Calculated properties

rev-vdW-DF2 run on BH2(ads) on Cl-precovered Rh(211) with an Cl areal density of 5.6 × 10^14 cm⁻², 1.07 nm² cell (remark: this method missed its lab check on clean surfaces) finished: formation energy referenced to gas-phase BH3 and H2 = -1.94 eV, change in adsorption energy relative to the clean surface (positive = weaker binding) = 0.65 eV
DFT (r2SCAN) run on amorphous phase of In-Ga-Zn-O with 1:3:6 cation stoichiometry, 19 O atoms (those within 4 Å of the defect) at an O vacancy with one H 3.7 Å away (charge -1; as H on metal; the missing O was bonded to 1 Ga and 3 Zn; the metals nearest to the vacant site are Ga at 1.3 Å, Ga at 1.7 Å, Zn at 2.3 Å, Zn at 3.3 Å and Zn at 3.4 Å) (remark: not checked against measurements; a learned potential made the glass; metals trap two of the electrons, and in HSE06 such forms are almost never as stable as charge +1; without the cell's charged background, about 0.2 eV higher per unit of positive charge) finished: initial-state contribution to the mean oxygen 1s binding-energy shift from the same atoms in the absence of the defect = -0.04 eV
r2SCAN+rVV10 run on O vacancy near the a-SiO2/monolayer-MoS2 interface, 4.5 Å into the amorphous SiO2 from interface 1, total charge 0, reaction: Si-Si + H2 → Si-H + H-Si (remark: one path at one site in one model; may include a change elsewhere in the stack; not checked against measurements) finished: forward barrier height = 2.60 eV, barrier height for the reverse reaction = 2.76 eV, reaction energy ΔE_r (E_FS − E_IS) = -0.16 eV
r2SCAN+rVV10 run on a-TiSi2O6, one NH3 molecule, at one cell's lowest site, centred 2.16 Å from the nearest atom of the undisturbed glass, closest contact N to Ti 2.27 Å (remark: not checked against measurements; a learned potential made the glass; bonds of the glass change) finished: insertion energy (from the gas phase, negative when bound) = -1.08 eV, zero-point vibrational energy (ZPVE) correction to the solution energy = 0.12 eV
transition-state theory with Eckart tunneling on r2SCAN-D4//ωB97X-D3(BJ) run on gas-phase abstraction Co(EtCp)2 + OH → Co(cyclo[C(CH2CH2)CHCHCHCH])(EtCp) + H2O (remark: not checked against measurements) finished: log10(k_∞/cm³ molecule⁻¹ s⁻¹) at 100 °C = -9.4, log10(k_∞/cm³ molecule⁻¹ s⁻¹) at 200 °C = -9.9, log10(k_∞/cm³ molecule⁻¹ s⁻¹) at 300 °C = -10.3, log10(k_∞/cm³ molecule⁻¹ s⁻¹) at 400 °C = -10.7
ωB97M-V/SMD//B3LYP-D4 run on HF-induced Ge–O bond scission in GeF3-OSi(OH)3 (a cluster representing germanium silicate) in water, 3 further explicit waters, etchant at 1 mol/L, associative path (remark: this method missed its lab check) finished: G(product complex) − G(separated reactants) at 25 °C = -51.2 kJ mol⁻¹
r2SCAN+rVV10 run on rhenium cluster (n = 6) on a bare GaAs(110) substrate, unreacted with the surface (remark: this method missed its lab check; may include a change of the surface itself; a larger cell may hold a lower, longer shape; rests on an intact structure that is metastable against reacting with the surface; the flat form isn't level) finished: heaped or upright minus flat-lying energy difference = -2.35 eV
r2SCAN with half a core hole run on amorphous In-Zn oxide (In:Zn = 5:1), O atom (neighbours Zn at 1.99 Å (which has 4 O), In at 2.17 Å (6 O), In at 2.22 Å (5 O), In at 2.23 Å (6 O)), defect-free, quenched sample 3, 1 eV broadening, energy scale calibrated to ZnO's measured peak (remark: not checked against measurements; a learned potential made the glass) finished: X-ray absorption cross-section σ at O K-edge peak 1 of 2 = 1.09 Mb, O K-edge XANES peak height (absolute cross section, 2nd of 2 peaks) = 0.92 Mb
HSE06 ΔSCF on r2SCAN+rVV10 geometries run on bare (001) surface of monoclinic HfO2, C atom (in C3H9Si; bonded to 3 H and Si; one of 3 alike) of reacted SiMe3(NHSiMe3) (split into C3H10NSi (on Hf) and C3H9Si (on O)), coverage 0.95 per nm² (remark: its lab check passed, but had no case like this; the surface is metastable, as it has a lower form; other products may be lower) finished: E_B(C 1s) (adsorbate-free surface E_vac = 0, calibrated to one experimental line) = 289.56 eV
HSE06-D3(BJ)//r2SCAN+rVV10 run on α-cristobalite SiO2(101) with 4.9 single silanols per nm², reaction O-BMe2* + O3 → O-BMe(OOOMe)* (oxidant's insertion; following O-H* + BMe3 → O-BMe2* + CH4; the grafted B is bonded to one O of the surface), 1.63 nm² cell (remark: not checked against measurements) finished: ΔE_ads before reaction (negative if bound) = -0.19 eV, energy of the product at the best site found, relative to the separated reactants = -3.46 eV
DFT (r2SCAN) run on tantalum diboride [P6/mmm], Be_{i} diffusion finished: Bader charge on Be at the saddle point = 1.41 e, Be magnetic moment at the saddle point = 0 Bohr magnetons, relaxation volume at the saddle point = 12.2 Å3, closest Be-B contact in the saddle-point configuration = 1.71 angstrom, closest Be-Ta contact in the saddle-point configuration = 2.05 angstrom
LAK on r2SCAN+rVV10 geometries run on 2H-phase WSe2 (P63/mmc) with 4.17% Tc-for-W substitution (dopant concentration 6.7×10²⁰ cm⁻³), bulk layered crystal, periodic array of neutral dopants, at the undoped r2SCAN+rVV10 lattice, site symmetry mm2, no spin-orbit coupling (remark: not checked against measurements) finished: calculated undoped band-gap energy E_g0 = 1.201 eV
HSE06 on r2SCAN+rVV10 geometries run on planar-constrained hexagonal h-GaN with 8.33% of the cations replaced by Be and 8.33% by Si, stress-free, one quasi-random Ga40Be4Si4N48 cell (remark: not checked against measurements) finished: VBM position with the wurtzite VBM as zero, anion-aligned = 0.38 eV, CBM relative to wurtzite CBM (aligned at the anions) = -0.07 eV
DFT (r2SCAN) run on amorphous oxide of In and Zn in the atomic ratio 2:1, Zn atom (bonded to 4 O; 2.78 Å from the defect) at interstitial H (charge +1; as a hydroxyl; nearest metals In at 2.6 Å, In at 2.7 Å, In at 2.7 Å, Zn at 2.8 Å and In at 2.9 Å) (remark: such values missed their lab check; a learned potential made the glass; includes a lasting rearrangement of the glass) finished: ⁶⁷Zn NMR quadrupolar coupling parameter C_Q = -29.8 MHz, η_Q = 0.76
r2SCAN+rVV10//rev-vdW-DF2 run on N2H4* + Cl* → NH2NH* + HCl* over Mo(321) at an Cl precoverage of 7.2 per nm², 1.11 nm² cell (remark: the same calculation in rev-vdW-DF2 missed its lab check on clean surfaces' barriers; the barrier may be too high, as the path starts above the reactants' lowest state) finished: E_act vs. separately adsorbed reactants = 1.81 eV, transition-state energy relative to the separately adsorbed products = 0.16 eV
DFT (r2SCAN) run on amorphous phase of In-Ga-Zn-O with 3:2:1 cation stoichiometry, In atom (bonded to 5 O and 1 H; to 6 O without the defect; 2.10 Å from the defect) at interstitial H (charge -1; as H on metal; nearest metals Ga at 1.7 Å, In at 2.1 Å, In at 2.1 Å, In at 2.9 Å and Ga at 3.2 Å) (remark: not checked against measurements; a learned potential made the glass; usually not the lowest form at this charge; without the cell's charged background, about 0.2 eV higher per unit of positive charge; with the core hole its sign may differ) finished: In 1s binding energy shift in the initial-state approximation, relative to the In mean in the pristine film = 0.35 eV, initial-state In 1s core-level shift (CLS) from the same atom's binding energy in the pristine structure = 0.26 eV
LAK on r2SCAN geometries run on ZnO (space group P63mc) with 1.39% Mo occupancy of the Zn sites (5.9×10²⁰ Mo atoms per cm³), periodic array of neutral dopants, at the undoped r2SCAN lattice, site symmetry 3m, no spin-orbit coupling (remark: the same calculation in HSE06 missed its lab check) finished: optical m* for n-type carriers = 0.480 m_e, plasma energy E_p without background dielectric screening = 1.84 eV
HSE06 at r2SCAN's lattice run on wurtzite gallium mononitride [P63mc], pair made of a P-on-N substitution and F at an interstitial site (P_{N}–F_{i}), charge +1, Cs symmetry, local vibrational mode: the highest of 4, shared by the defect's F and P (remark: may lie within the host's longitudinal optical band) finished: harmonic vibrational frequency = 800 1/cm
r2SCAN+rVV10//rev-vdW-DF2 run on the reaction Mo(PF3)4* → Mo(PF3)3* + PF3* on Mo/N-terminated β-Mo2N(001) (remark: the same calculation in rev-vdW-DF2 missed its lab check) finished: activation energy from the adsorbed reactant = 0.11 eV
HSE06-D3(BJ) on r2SCAN+rVV10 geometries run on a bilayer of boron phosphide on WSSe (S-W-Se from the bottom) in AbA Ac stacking, sites lettered from the bottom, anions in capitals, strained to a common lattice (remark: not checked against measurements; sensitive to the layer spacing, which this method didn't relax) finished: energy relative to AbA Ba stacking = 44.22 meV per unit cell
hybrid DFT (HSE06) run on zincblende cadmium(II) telluride [F-43m], Zr-on-Cd substitution (Zr_{Cd}) finished: nearest-neighbor Zr-Te distance (charge state +2) = 2.75 angstrom, zirconium displacement from the lattice site in the +2 charge state = 0.08 angstrom, nearest-neighbor Zr-Te distance (charge state +1) = 2.82 angstrom, zirconium displacement from the lattice site in the +1 charge state = 0.09 angstrom, nearest-neighbor Zr-Te distance (charge state 0) = 2.84 angstrom, zirconium displacement from the lattice site in the 0 charge state = 0.05 angstrom
RPBE run on perfect crystal of hcp Ru, pulled normal to (30-31) at 0 K with the lateral lattice held and no shear, in its smallest cell, which allows no slip (remark: not checked against measurements) finished: maximum normal stress in a first-principles tensile test = 43.3 GPa
DFT (r2SCAN) run on antimony tritelluride, struck Te lattice atom, tetradymite structure, bonded to 3 Sb, 140-atom cell at 0 K, at r2SCAN+rVV10's lattice, kicked about 3° off [10-10], 64° from pointing at a bonded neighbour, on a line that passes 1.8 Å from the Sb atom 4.9 Å ahead, one trajectory after a recoil of 8.29 eV (remark: not checked against measurements) finished: max. PE over trajectory frames (perfect lattice taken as zero) = 6.25 eV
DD-r2SCAN run on elemental silicon-I, pair made of a substitutional In impurity and Cr at an interstitial site (In_{Si}–Cr_{i}), net spin 4 μB at charge +1 and 5 μB at charge 0 (remark: such values missed their lab check) finished: vertical PL energy, conduction band electron captured by the defect at q = +1 = 0.74 eV, vertical defect-to-conduction-band transition energy, initial charge 0 = 0.90 eV, classical (Franck-Condon) emission energy for radiative hole capture at charge 0 = 0.24 eV, vertical excitation energy from the VBM to the defect level, initial charge state +1 = 0.41 eV
DFT (r2SCAN) run on wurtzite aluminium nitride [P63mc], Fe-on-Al substitution (Fe_{Al}), net spin 4 μB at charge +1 and 5 μB at charge 0 (remark: this method missed its lab check) finished: donor level (+/0) above E_v = 0.35 eV, donor level (+/0) below E_c = 4.55 eV
HISS run on an As vacancy with added F near the interface of pseudomorphic In0.5Ga0.5As on InP(001), 0.8 Å into the In0.5Ga0.5As from interface 1 (remark: one site in one model; shallow levels aren't counted; its depth differs with its charge) finished: thermodynamically stable charge state for E_F at the In0.5Ga0.5As valence band maximum = 2 e, stable charge state for the Fermi level at the In0.5Ga0.5As conduction band minimum = 0.00 e
DFT (r2SCAN) run on hafnium zirconate [Pc], pair made of a N-on-O substitution and a Sr-on-Hf substitution (N_{O}–Sr_{Hf}), polar orthorhombic phase, Hf and Zr in alternate (001) planes, charge -1, at a 4-fold site of O, C1 symmetry, local vibrational mode: the only one, mainly a stretch of O-N (remark: its lab check passed, but had no case like this; may lie within the host's longitudinal optical band) finished: harmonic vibrational frequency = 807 1/cm, ν̃_harm (¹⁴N → ¹⁵N at the defect's N) = 796 1/cm
r2SCAN+rVV10 run on bare cubic TaN(100), distorted, surface Ta atom (bonded to 5 N, and to Cl of the adsorbate; 0.6 Å below the adsorbate-free surface's top heavy atom; one of 4 alike) beside reacted SnCl4 (split into Cl2Sn (on Ta) and 2 × Cl (on Ta)), coverage 0.65 per nm² (remark: the thin slab distorts; the surface is metastable, as it has a lower form; other products may be lower) finished: distance from Ta to its nearest bonded N neighbour = 2.19 angstrom, d_max(Ta–N) = 2.28 angstrom, bond length between surface Ta and adsorbate Cl = 2.48 angstrom
DD-r2SCAN run on anatase titanium(IV) oxide [I41/amd], Zn-on-Ti substitution (Zn_{Ti}), net spin 1 μB at charge -1 and 0 μB at charge -2 (remark: one charge is never the lowest (negative U)) finished: mass-weighted atomic displacement between the relaxed -1 and -2 charge states = 2.65 amu^½ Å, max. atomic displacement, -1/-2 = 0.22 angstrom
r2SCAN-D4/SMD//B3LYP-D4 run on the aqueous cleavage of the Ge-O bond of Ge(OH)-OGeOH (a cluster model of GeO) by H2O2 (keeping its O-O bond), 3 further explicit waters, etchant at 1 mol/L, associative path (remark: this method missed its lab check; no saddle was found, so a constrained structure stands in for it) finished: ΔG‡(TS1) vs. separated reactants (Ge–O formation, 25 °C) = 26.9 kJ mol⁻¹, Gibbs energy of the third transition state relative to the separated reactants (Ge-O forms and Ge-O breaks, 25 °C) = 19.7 kJ/mol
r2SCAN+rVV10//rev-vdW-DF2 run on cyclo[CH2CH2CH2CHCH] on the Al-terminated (110) surface of D0₂₃ ZrAl3 (remark: the same calculation in rev-vdW-DF2 missed its lab check on binding energies) finished: harmonic-oscillator adsorption free energy at 10 Pa, 200 °C = 0.33 eV, harmonic-oscillator adsorption free energy at 10 Pa, 300 °C = 0.60 eV, harmonic-oscillator adsorption free energy at 10 Pa, 400 °C = 0.87 eV
hybrid DFT (HSE06) run on sphalerite (zinc(II) sulfide), Au-on-Zn substitution (Au_{Zn}), in its lowest form at each charge (remark: not checked against measurements) finished: defect level E(0/-1) − E_v, hydrostatic strain with ΔV/V₀ = -1.5% = 1.011 eV, defect level E(0/-1) − E_v, hydrostatic strain with ΔV/V₀ = +1.5% = 1.007 eV, charge transition level ε(0/-1) relative to the VBM at -2% biaxial strain in the (001) plane, most favorable defect orientation = 1.012 eV, charge transition level ε(0/-1) relative to the VBM at +2% biaxial strain in the (001) plane, most favorable defect orientation = 1.025 eV, defect level E(0/-1) − E_v in the most stable orientation, uniaxially stressed along [110] to -1% strain = 0.990 eV, defect level E(0/-1) − E_v in the most stable orientation, uniaxially stressed along [110] to +1% strain = 1.019 eV